tetragonal YCoP (No. 109)
functional: DFT-r2SCAN
θCW: 69 K

monoclinic CaLa3Mn4O10 (No. 7)
functional: DFT-r2SCAN
θCW: -179 K